Computed values

| Formula | Space group | Case | Method | Remark | Result | measured |
|---|---|---|---|---|---|---|
| CaY2Se4 | P2/m | - | DFT-HSE06 | - | computed largest energy gap near the Fermi level 1.983 eV; computed energy separation between the highest filled and lowest empty states 1.983 eV | - |
| bismuth chromite | Pnma | - | r2SCAN+rVV10 | not the ground state | computed largest energy gap near the Fermi level 1.601 eV; computed energy separation between the highest filled and lowest empty states 1.601 eV | BiCrO3 (C2/c): band gap = 2.7 eV (approximate value) |
| GaAlNP | Pmn2_1 | manganese at the aluminum position, with 12.5% manganese | DFT-HSE06 | - | computed largest energy gap near the Fermi level 0.441 eV; computed energy separation between the highest filled and lowest empty states 0.441 eV; total spin moment ms of the cell 4 μB; highest spin magnetic moment among all atomic sites 3.741 μB | - |
| CaTiP2O8 | C2/m | neutral phosphorus vacancy defect, vs. pure elements, 36 atoms/cell | PET-OMat-S (machine-learned potential) | - | formation enthalpy 10.32 eV | - |
| indium bismuthide | P-6m2 | tin at the indium position, 1 of 18 replaced | DFT-r2SCAN | - | a 3.462 angstrom; length of lattice vector c 5.748 angstrom; average distance from the dopant site to its 12 nearest neighbors 3.428 angstrom; volume change per atom 1.152 % | - |
| Ag8Cu (0001) surface | R-3 | 13.8 Å thick | HISS | doubtful: it includes the strain energy of another functional's geometry | specific surface energy 0.82 J m⁻² | - |
| Nb2Sn3S6Se4 | Cm | two-dimensional crystal, 1 ML | HSE06+D3(BJ) | - | computed energy band gap 0.44 eV | - |
| Cu5Ge | C2/m | - | DFT-r2SCAN | - | density of states N(E) averaged over approximately EF ± 0.4 eV 0.290 states/eV per atom | - |
| ZrTiSnS6 | - | bromine at the sulfur position (site 1 of 2) in a sheet, 1 of 24 replaced | TM | doubtful | total spin moment ms of the cell 1 μB | - |
| PbFCl-type yttrium oxychloride | - | neutral lithium interstitial, vs. pure elements, 24 atoms/cell | DFT (LDA) | doubtful: it includes the strain energy of another functional's geometry | formation enthalpy 1.81 eV | - |
| ordered Mo0.125W0.875N | Imm2 | - | DFT-HSE06 | doubtful: it includes the strain energy of another functional's geometry | ΔEf -0.18 eV/atom | - |
| PdAu3Cu2In3 | P-62m | - | DFT-r2SCAN | - | ΔEf -0.16 eV/atom | - |
| strontium tungstate | - | (010) thin film, around 12 Å in thickness, indices relative to the ordered structure's axes, outermost O exchanged for S | WC | - | computed minimum vertical band gap 1.836 eV | - |
| In2Al5Sb7 | Imm2 | Ge substituting for Sb (site 1 of 4), 1 in 14 | DFT-r2SCAN | - | a 4.406 angstrom; b-axis lattice constant 31.00 angstrom; length of lattice vector c 6.252 angstrom; average distance from the dopant site to its 4 nearest neighbors 2.546 angstrom; volume change per atom -1.481 % | - |
| Cu2CdGeSe4 | Pmn21 | Br substituting for Se (site 3 of 3), 1 in 16 | r2SCAN+rVV10 | - | computed largest energy gap near the Fermi level 0.329 eV; computed energy separation between the highest filled and lowest empty states 0.000 eV | undoped Cu2CdGeSe4 (orthorhombic, Pmn21): band gap = 1.2 eV |
| ordered TaW0.5Mo0.5S4 | P-6m2 | antimony at the sulfur position (site 2 of 4), with 12.5% antimony | HSE06+D3(BJ) | - | density of states N(E) averaged over approximately EF ± 0.4 eV 0.336 states/eV per atom | - |
| Pt2B | P6_3/mmc | fluorine at the boron position, 1 of 8 replaced | DFT-PBEsol | - | energy of substitution 1.33 eV | - |
| ScZrPSe (11-20) surface | R3m | 5.5 Å thick | v2-sregTM | - | density of states N(E) averaged over approximately EF ± 0.2 eV 0.580 states/eV per atom | - |
| Cu2MnSiS4 | Pmn21 | neutral Si-on-Cu antisite, 32-atom cell | r2SCAN+rVV10 | - | computed largest energy gap near the Fermi level 0.777 eV; computed energy separation between the highest filled and lowest empty states 0.777 eV | - |
| MgHN (110) surface | Ama2 | 5.3 Å thick | mBEEF | - | specific surface energy 1.00 J m⁻² | - |
| CrIr5 | P4/mmm | - | PET-OMat-S (machine-learned potential) | - | second-order elastic constant C44 223.9 GPa; Hill-averaged Poisson ratio 0.240; longitudinal wave speed cL in a polycrystal 5.372 km s⁻¹; S-wave velocity of the polycrystalline material 3.140 km s⁻¹; θD^el 429.4 K | - |
| NpAsS | P4/nmm | - | DFT (LDA) | - | atomic volume 18.7 Å3/atom | - |
| Sc5Pd4Si6 | Immm | - | rev-vdW-DF2 | - | density of states N(E) averaged over approximately EF ± 0.4 eV 0.340 states/eV per atom | - |
| Na2MnSiSe4 | P-4 | neutral Si-on-Mn antisite (site 2 of 2), 32-atom cell | optB86b-vdW | - | computed largest energy gap near the Fermi level 0.609 eV; computed energy separation between the highest filled and lowest empty states 0.609 eV | - |